Computed values

Task: estimate the r²SCAN result for the (013) surface of VNiRh (Imm2).
Answer: surface formation energy 2.37 J/m2

Q: What does r²SCAN give for the Heusler Co2MnSi(331) surface (Fm-3m, no. 225)?
A: The surface formation energy is 2.65 J/m2.

Q: What does r²SCAN give for the (001) surface of Ca8Mn15CoP16 (P1) (remark: may be polar)?
A: The surface formation energy is 1.61 J/m2.

Task: estimate the r2SCAN+U result for the (1-10) surface of Na2Ca6Mn8Si15H3O42(BO3) (P1).
Answer: surface formation energy 0.84 J/m2

Task: estimate the r²SCAN result for the Gd3O6Y(11-23) surface (R-3, no. 148).
Answer: surface formation energy 1.29 J/m2

Q: What does r2SCAN+rVV10 give for the AuBa2O3(001) surface (Cmcm, no. 63)?
A: The surface formation energy is 0.85 J/m2.

Task: estimate the r2SCAN+rVV10 result for the Ga2KS4Tl(001) surface (C2/c, no. 15).
Answer: surface formation energy 0.29 J/m2

Task: estimate the r2SCAN+U+rVV10 result for the (001) surface of Na2CuCr2O8 (P-1).
Answer: surface formation energy 0.34 J/m2

Q: What does r²SCAN give for the O5SrTi2(130) surface (Pbam, no. 55)?
A: The surface formation energy is 1.03 J/m2.

Task: estimate the r²SCAN result for the AlCo3Ga4Ir2(20-1) surface (C2/m, no. 12).
Answer: surface formation energy 1.82 J/m2

Task: estimate the r2SCAN+rVV10 result for the (10-3) surface of ZrNb2Cl6 (P-1).
Answer: surface formation energy 0.26 J/m2

Q: What does r²SCAN give for the (310) surface of CaCd(SO4)2 (I-4m2)?
A: The surface formation energy is 0.45 J/m2.

Task: estimate the r²SCAN result for the As8O48Pr23Tl(101) surface (P1, no. 1).
Answer: surface formation energy 0.75 J/m2

Task: estimate the r²SCAN result for the Ag23HgO32P7Pb(-111) surface (P1, no. 1).
Answer: surface formation energy 0.45 J/m2

Q: What does r²SCAN give for the Ga3Ni4Y2(010) surface (Cmce, no. 64) (treated as non-magnetic)?
A: The surface formation energy is 1.55 J/m2.

Task: estimate the r²SCAN result for the CoNiSi2(10-1) surface (P2_1, no. 4) (treated as non-magnetic).
Answer: surface formation energy 1.44 J/m2

Task: estimate the r2SCAN+rVV10 result for the (112) surface of CsYTe4 (P4/nbm).
Answer: surface formation energy 0.45 J/m2

Q: What does r²SCAN give for the (120) surface of ZnBeO2 (Pna21)?
A: The surface formation energy is 1.28 J/m2.

Q: What does r2SCAN+rVV10 give for the Nb7NiS16(010) surface (P2/m, no. 10)?
A: The surface formation energy is 0.19 J/m2.

Q: What does r2SCAN+rVV10 give for the AsO5V(010) surface (Cc, no. 9)?
A: The surface formation energy is 0.98 J/m2.

Task: estimate the r²SCAN result for the As2SiZn(110) surface (P-42c, no. 112).
Answer: surface formation energy 0.74 J/m2

Q: What does r²SCAN give for the O3ScTi(120) surface (Pnma, no. 62)?
A: The surface formation energy is 1.45 J/m2.

Q: What does r²SCAN give for the AlCrGe11Ru11(01-11) surface (P3, no. 143)?
A: The surface formation energy is 1.78 J/m2.

Task: estimate the r²SCAN result for the O6Sn5(2-10) surface (P-1, no. 2).
Answer: surface formation energy 0.42 J/m2